Calculated properties

1. V2CuBaO7 [Pnma]: HSE06 hybrid DFT theoretical energy gap 3.67 eV
2. double perovskite TaInBa2O6: GW (G0W0 from r2SCAN) theoretical energy gap 6.38 eV
3. C14H14Br2O2Se [P-1]: HSE06 hybrid DFT theoretical energy gap 2.96 eV
4. Eu4Cl9 [C2/c]: HSE06 hybrid DFT theoretical energy gap 0.00 eV
5. C16H12BrMnN2O3S [P-1]: HSE06 hybrid DFT theoretical energy gap 2.36 eV
6. CrPdGeO6 [P42nm]: HSE06 hybrid DFT theoretical energy gap 2.22 eV
7. PaScPb2O6 [C2/m]: HSE06 hybrid DFT theoretical energy gap 2.93 eV
8. NbEu3O7 [P-1]: HSE06 hybrid DFT theoretical energy gap 3.10 eV
9. Rb2SnAsH [P21/m]: HSE06 hybrid DFT theoretical energy gap 1.09 eV
10. ZnNi2Fe [I4/mmm]: HSE06 hybrid DFT theoretical energy gap 0.00 eV
11. MoLiKCl6 [Cc]: HSE06 hybrid DFT theoretical energy gap 1.57 eV
12. Cu3Pd4Fe2 [C2/m]: r2SCAN meta-GGA theoretical energy gap 0.00 eV